CrAl8 (space group I4/mmm), (001) surface, 7.8 Å film | DFT-HSE06 | net magnetic moment μ: 0.4 μB per atom
Ag2RhCl6 (space group R-3), neutral Cl vacancy, 36-atom cell, from the pure elements | MACE-MPA-0 (machine-learned potential) (remark: doubtful: it includes the strain energy of another functional's geometry) | formation energy: 1.3 eV
VMo (311) (space group Fd-3m), 11.0 Å film | DFT-PBEsol | specific surface energy: 3.4 J m⁻²
CaNi4Sb2 (space group P4_2/mnm), V_{Ca}^{0}, 28-atom cell | DFT-r2SCAN | average outward relaxation of the first-neighbor shell around the defect: -0.045 Å | largest atomic shift in the host crystal: 0.324 Å
MgLaSn (space group P6_3/mmc), V_{Mg}^{0}, 36-atom cell | HISS | density of states within about 0.4 eV of the Fermi energy: 0.407 states/eV per atom
Ca2Au3InGa4 (space group P-4m2), Cd_{Ga} (site 1 of 3), 12.5% Cd | DFT-PBEsol | density of states within about 0.4 eV of the Fermi energy: 0.414 states/eV per atom
ZrSc2Ir6Co3 (space group C2/m) | DFT-r2SCAN | longitudinal acoustic velocity (polycrystalline average): 4.803 km s⁻¹ | transverse wave speed cT in a polycrystalline solid: 2.495 km s⁻¹ | Debye temperature derived from elastic moduli: 338.6 K
InGa3Sb2Bi2 (space group C2) | DFT (LDA) (remark: doubtful: it includes the strain energy of another functional's geometry) | energy of mixing ΔE_mix (reference states: In2SbBi and Ga2SbBi, both in space group I-42d): 5.906 meV/atom
YPdAs (100) (space group Pnma), 3.5 Å film | DFT-r2SCAN | specific surface energy: 1.3 J m⁻²
ZrNi2Si2 (space group I4/mmm) | DFT-HSE06 | density of states within about 0.4 eV of the Fermi energy: 0.386 states/eV per atom
melilite-type Sr2MnGe2OS6 | PBEsol+DMFT (remark: not the ground state) | largest long-lived d-shell local moment in the paramagnetic state: 4.780 μ_B | maximum instantaneous local moment of a d shell: 4.803 μ_B
Mg2Hg8S2Te7Se (space group Pm) | DFT-PBEsol | energy of mixing ΔE_mix (reference states: MgHg4SSe4 and MgHg4STe4, both in space group R3m): -11.77 meV/atom
NaTlSbCl6 (space group P312), Tl_{i}^{0}, 27-atom cell, from the pure elements | DFT (LDA) (remark: doubtful: it includes the strain energy of another functional's geometry) | formation energy: -2.4 eV
LaNi4Si (space group Cmmm), V_{La}^{0}, 36-atom cell | optB86b-vdW | density of states within about 0.4 eV of the Fermi energy: 0.666 states/eV per atom
Sc3Pd12Sb (space group P4/mmm), V_{Pd}^{0} (site 5 of 5), 32-atom cell, from the pure elements | SevenNet-0 (machine-learned potential) | formation energy: 1.1 eV
Ta5Au (space group Cmmm), (100) surface, 3.4 Å film | r2SCAN+SOC | WF: 3.8 eV